r2SCAN gives Li2CdSiTe4 (I-4) a reciprocal of the direction-averaged inverse hole effective mass of 0.452 m₀.
r2SCAN+rVV10 gives a 2D slab of InGaSe2 (remark: doubtful) a reciprocal of the direction-averaged inverse hole effective mass of 2.683 m₀.
HSE06 gives a 2D slab of CrI3 (chromic iodide) a VBM depth below vacuum of 6.46 eV.
PET-OMat-S (machine-learned potential) gives Zn5Si (No. 155) a cell volume per atom of 16.0 A^3/atom.
PBEsol gives Au4HfS4 (No. 121) (remark: doubtful: it includes the strain energy of another functional's geometry) a ΔHf of -0.29 eV/atom.
PET-OMat-S (machine-learned potential) predicts that HfZrWMo3 (R3m) (+3% biaxial strain in the (0001) plane) has a strain energy of 28.53 meV per atom and a mean in-plane stress (negative in compression) of 8.032 GPa.
HSEsol predicts that a 2D slab of CuInSe2 (copper indium selenide) (lattice fixed to that of CuInTe2) has a computed band gap of 1.73 eV.
PBE predicts that MoWB2 (I41md) (on the lattice of MoCrB2) has a mean nearest-neighbour distance of 2.036 Å and an average nearest-neighbor distance at the 6-coordinate W site of 2.258 Å.
PBE gives Pd4PbSi (No. 59) a DOS near EF (about ±0.4 eV) of 0.495 states/eV per atom.
LDA predicts that ZrTiSn2Te8 (No. 10) (ε_biax = +1.6% in the (100) plane) has a cell volume per atom of 30.1 A^3/atom.
r2SCAN predicts that Ga3Al3P4As2 (No. 25) has an electron effective mass of 0.35 m₀.
PET-OMAD-S (machine-learned potential) predicts that Ga6P2AsSb3 (No. 25) (lattice fixed to that of In6P2AsSb3) has a Voigt–Reuss–Hill shear modulus of 24.86 GPa, a Young's modulus (Voigt–Reuss–Hill average) of 52.08 GPa, a ν_VRH of 0.048, an isotropic aggregate VP of 3.524 km s⁻¹, a shear sound speed (polycrystalline) of 2.429 km s⁻¹ and a Debye temperature (elastic) of 252.6 K.
HSEsol predicts that Sc2InN3 (No. 139) has a computed band gap of 1.53 eV.
PBEsol predicts that HfVO4 (No. 65) (ε_biax = -3% in the (001) plane) (remark: doubtful) has a strain energy of 22.84 meV per atom.
rSCAN predicts that Cd7S5Se2 (No. 160) (remark: doubtful: it includes the strain energy of another functional's geometry) has a ΔHf of -0.77 eV/atom.
PBEsol gives SnSi4C5 (I-4m2) (remark: doubtful) a static dielectric constant κ of 11.3.